{"compound": "VS3", "space_group": "P-1", "method": "HSE06+D3(BJ)", "remark": "doubtful", "computed VBM–CBM gap [eV]": 1.5}
{"compound": "InCoI3", "space_group": "C2/m", "system": "in the unit cell of InMnI3", "method": "rev-vdW-DF2", "computed VBM–CBM gap [eV]": 0.3}
{"compound": "Ti4FeRh", "space_group": "P4/mmm", "system": "-1.5% uniaxial deformation along [110], cell otherwise fixed", "method": "DFT (PBEsol)", "computed VBM–CBM gap [eV]": 0.0}
{"compound": "VTi2Si2C5", "space_group": "P3m1", "method": "hybrid DFT (HSE06)", "computed VBM–CBM gap [eV]": 0.0}
{"compound": "Pb2ZrTiO6", "space_group": "P4/mmm", "method": "evGW0@r²SCAN", "computed VBM–CBM gap [eV]": 2.8}
{"compound": "Pb7S2SeTe4", "space_group": "R3m", "method": "hybrid DFT (HSE06)", "computed VBM–CBM gap [eV]": 0.9}
{"compound": "KHf2PbO6", "space_group": "C2/c", "method": "hybrid DFT (HSE06)", "computed VBM–CBM gap [eV]": 0.0}
{"compound": "Al2TeS4", "space_group": "C2/m", "system": "+1.5% shear strain between [010] and [100]", "method": "HSE06+D3", "computed VBM–CBM gap [eV]": 2.5}
{"compound": "PdIn5", "space_group": "P4/mmm", "system": "+0.75% uniaxial strain parallel to [110]", "method": "hybrid DFT (HSE06)", "computed VBM–CBM gap [eV]": 0.0}
{"compound": "CaSr3Pd", "space_group": "I4mm", "method": "AM05", "computed VBM–CBM gap [eV]": 0.0}
{"compound": "fcc aluminium", "system": "+1.12% [001]/[110] shear strain", "method": "AM05", "computed VBM–CBM gap [eV]": 0.0, "measured": "unstrained Al (Fm-3m): band gap = 0 eV (a metal, no gap)"}
{"compound": "Cs2KVI6", "space_group": "Fm-3m", "method": "DFT (PBEsol)", "computed VBM–CBM gap [eV]": 0.0}
{"compound": "B7N3P3As", "space_group": "Imm2", "system": "under 12 GPa", "method": "hybrid DFT (HSE06)", "computed VBM–CBM gap [eV]": 1.0}
{"compound": "Pb4Zn2N2AsP", "space_group": "Pm", "method": "PBEsol0", "computed VBM–CBM gap [eV]": 1.0}
{"compound": "LiLu2NbO6", "space_group": "P2_1/c", "system": "+1.6% (010) biaxial strain, out-of-plane dimension fixed", "method": "HISS+SOC", "computed VBM–CBM gap [eV]": 6.0}
{"compound": "Sn3Te4", "space_group": "R-3m", "method": "r²SCAN+rVV10", "computed VBM–CBM gap [eV]": 0.0}